Computed values

Calculations on a (100)-oriented NiSi$_{2}$P$_{3}$ surface (No. 44) (nonmagnetic calculation) with r2SCAN yield a work function of 5.3 eV. With r2SCAN, we obtain for KMg5Sn2 (Immm) a volume of 27 Å³ per atom. Calculations on L12 Pt$_{3}$Zr with r2SCAN yield a shear modulus of 111 GPa and a Young's modulus of 288 GPa. Calculations on a (211)-oriented intermetallic La$_{2}$Zn$_{5}$Al surface (No. 38) with PBEsol yield a surface energy of 1.1 J/m². Calculations on HgAg$_{2}$GeTe$_{2}$S$_{2}$ (No. 5) with G0W0@r2SCAN yield a calculated excess of the least direct gap over the band gap by G0W0, before the exciton of 0.00 eV. Calculations on copper gallium zirconium oxide (Cu$_{8}$Ga$_{7}$ZrO$_{16}$) (No. 1) with r2SCAN yield an energy of formation of -1.4 eV per atom. Calculations on Sc6Fe2Tl (Immm) with r2SCAN yield a shear modulus of 38 GPa and a Young's modulus of 95 GPa. Calculations on PuNiGa (P-62m) with r2SCAN yield an energy of formation of -0.5 eV per atom. Calculations on the (0001) surface plane of niobium tungsten sulfide (Nb$_{3}$WS$_{8}$) (No. 160) with r2SCAN+rVV10 yield a surface energy of 0.2 J/m². With r2SCAN+U+rVV10, we obtain for Sm2MnTiO6 (P21/c) an energy of formation of -3.4 eV per atom. With r2SCAN, we obtain for HoNiCu4 (P-6m2) (remark: 4f moments left out) a net moment of 0.0 μB per atom. With r2SCAN, we obtain for Sb$_{24}$BAs$_{7}$S$_{48}$ (No. 8) a volume of 25 Å³ per atom. Calculations on intermetallic Ni$_{3}$Ga$_{3}$Al$_{4}$ (No. 229) with r2SCAN yield a calculated band gap of 0.0 eV. Calculations on silver indium gallium oxide (Ag$_{2}$InGaO$_{4}$) (No. 10) with r2SCAN yield a bulk modulus of 141 GPa. Calculations on intermetallic Ni$_{3}$Pt$_{2}$Sn$_{4}$ (No. 156) with r2SCAN yield a net moment of 0.0 μB per atom. With HSE06, we obtain for rhombohedral double perovskite MnNiLa$_{2}$O$_{6}$ a volume of 12 Å³ per atom. With r2SCAN+rVV10, we obtain for two-layer pseudowollastonite (CaSiO3) (C2/c) an energy of formation of -3.3 eV per atom. Experimentally, CaSiO3 (C2/c) has a formation enthalpy of -1580.1 kJ/mol (α-wollastonite, 298 K). With r2SCAN, we obtain for calcium rhodium antimonide (Ca$_{3}$Rh$_{2}$Sb$_{3}$) (No. 63) a volume of 24 Å³ per atom. Calculations on intermetallic TaFe (No. 166) with r2SCAN yield a volume of 15 Å³ per atom. With r2SCAN, we obtain for titanium oxide (Ti$_{19}$O$_{30}$) (No. 1) an energy of formation of -3.2 eV per atom. With HSE06, we obtain for Al$_{7}$ScAg$_{16}$B$_{8}$O$_{32}$ (No. 82) a calculated band gap of 2.1 eV. With RPBE, we obtain for a (100)-oriented intermetallic Fe$_{3}$Co$_{4}$Al surface (No. 123) (remark: on the FeCo side of (100), O next to Fe, H to Co and Fe) a barrier to splitting gaseous H2O in RPBE of 0.52 eV, a barrier to splitting adsorbed H2O in RPBE of 0.71 eV and a transition-state energy for splitting H2O in RPBE of 0.52 eV. Calculations on the (100) surface plane of sodium manganese oxide (Na$_{2}$MnO$_{2}$) (No. 15) with the study of adsorption in HSE06 (starting from r2SCAN's structures) yield an adsorption energy of CH3 by HSE06 of 0.92 eV. With r2SCAN, we obtain for cesium niobium sulfide (CsNb$_{6}$S$_{8}$) (No. 147) a density of 5.54 g/cm³, an energy above competing phases of -58 meV/atom, a cohesive energy of 5.53 eV/atom and a states at Fermi level of 0.14 per eV per atom.